{"compound": "Pb5Se5Te", "space_group": "C2/m", "method": "r²SCAN", "mean distance from the Te site to its 6 nearest neighbours [Å]": 3.162}
{"compound": "Na2LaYTe4", "space_group": "P2/m", "method": "HSE06", "mean distance from the Te site to its 6 nearest neighbours [Å]": 3.216}
{"compound": "Li2Ge2Te3", "space_group": "C2/m", "method": "HSE06", "mean distance from the Te site to its 6 nearest neighbours [Å]": 2.889}
{"compound": "Hg2Tl4SeTe", "space_group": "P2/m", "method": "PBEsol", "mean distance from the Te site to its 6 nearest neighbours [Å]": 3.205}
{"compound": "MgCd3Te4", "space_group": "P21/m", "method": "r²SCAN", "mean distance from the Te site to its 6 nearest neighbours [Å]": 3.046}